| Compound | Space group | System | Functional | Remark | Surface energy [J/m²] |
|---|---|---|---|---|---|
| monoclinic ordered CdS0.75Te0.25(010) surface | Cm | slab thickness = 6.4 Å | r²SCAN | - | 0.35 |
| Mg3RuPd2Sn3 | P-62m | (10-10) surface, 19.7 Å film | PET-MAD-S 1.6 (machine-learned potential) | - | 1.18 |
| tetragonal Fe5Al4Si(110) surface | P4/mmm | slab thickness = 4.0 Å | vdW-DF2 | doubtful: it includes the strain energy of another functional's geometry | 1.38 |
| HfGeS | P4/nmm | (100) surface, 5.4 Å film | GGA-PBEsol | - | 1.60 |
| trigonal KNaCu2Te2(11-20) surface | P-3m1 | slab thickness = 4.4 Å | HISS | doubtful: it includes the strain energy of another functional's geometry | 0.39 |
| MnFe3Ni2 | P4mm | (110) surface, 4.0 Å film | GGA-PBEsol | - | 2.33 |
| hexagonal Sc8Te(10-10) surface | P-62m | slab thickness = 21.7 Å | r²SCAN | - | 1.40 |
| tetragonal Cu2InAlTe4(100) surface | I-4 | slab thickness = 9.1 Å | GGA-PBEsol | - | 0.60 |
| Ni3Cu2Ga | Cmmm | (010) surface, 10.9 Å film | MACE-MPA-0 (machine-learned potential) | - | 1.83 |
| tetragonal Zr3Fe2Cu(110) surface | P4/mmm | slab thickness = 8.8 Å | HSE06 | doubtful: it includes the strain energy of another functional's geometry | 2.08 |
| orthorhombic Pd3Ag4(100) surface | Immm | slab thickness = 7.0 Å | PET-OMat-S (machine-learned potential) | - | 1.15 |
| orthorhombic V2O5(100) surface | Pmmn | slab thickness = 7.1 Å | LDA | doubtful: it includes the strain energy of another functional's geometry | 0.65 |